Calculated properties

S adsorbed on clean Ge(100)-p(2×2) with tilted dimers, 3.1 atoms/nm², 1.28 nm² cell; r2SCAN+rVV10 (remark: a rebuilt layer, which a real surface needn't reach; from a provisional projection); average back-bond ICOHP to Ge before surface modification (bonds that stay intact, surface Ge that receives 2 added S) -4.96 eV; back-bond strength as mean ICOHP after modification, intact Ge–Ge bonds of surface Ge bonded to 2 added S -5.18 eV